Calculated properties

r2SCAN+U, scaled to measurement predicts that trigonal O14Pb3Si5Zn (P321, No. 150) has a Mn²⁺ emission energy (r2SCAN+U) of 1.71 eV.
r2SCAN+U, scaled to measurement gives langbeinite-type Cs2Mg2O12W3 a Mn²⁺ emission energy (r2SCAN+U) of 1.75 eV.
r2SCAN+U, scaled to measurement gives melilite-type Ba2Ge2OS6Zn a Mn²⁺ emission energy (r2SCAN+U) of 1.97 eV.
r2SCAN+U, scaled to measurement gives Ca(OH)2 (P-3m1) a Mn²⁺ emission energy (r2SCAN+U) of 1.69 eV.
r2SCAN+U, scaled to measurement gives magnesium aluminate spinel a Mn²⁺ emission energy (r2SCAN+U) of 2.44 eV.
r2SCAN+U, scaled to measurement gives orthorhombic cadmium selenate (CdSeO4) (Cmcm, No. 63) a Mn²⁺ emission energy (r2SCAN+U) of 2.45 eV.
r2SCAN+U, scaled to measurement predicts that rhombohedral zinc hexafluorostannate (ZnSnF6) (R-3, No. 148) (ion: Mn2+) has a Mn²⁺ emission energy (r2SCAN+U) of 2.28 eV.
r2SCAN+U, scaled to measurement gives tetragonal K2O6P2Zn (P-42_1m, No. 113) a Mn²⁺ emission energy (r2SCAN+U) of 2.28 eV.
r2SCAN+U, scaled to measurement gives defect chalcopyrite cadmium thiogallate (I-4, No. 82) (ion: Mn2+) a Mn²⁺ emission energy (r2SCAN+U) of 2.05 eV.
r2SCAN+U, scaled to measurement gives rhombohedral cadmium chloride (CdCl2) (R-3m, No. 166) a Mn²⁺ emission energy (r2SCAN+U) of 1.88 eV.
r2SCAN+U, scaled to measurement gives chloromagnesite (magnesium chloride) a Mn²⁺ emission energy (r2SCAN+U) of 1.91 eV.